First-principles data

crystal	symmetry	theory	remark	energy of mixing from SrZrO3 and CaZrO3 in the I4/mcm structure [meV/atom]
SrCa3Zr4O12	P-42m	r²SCAN0	doubtful: it includes the strain energy of another functional's geometry	2.275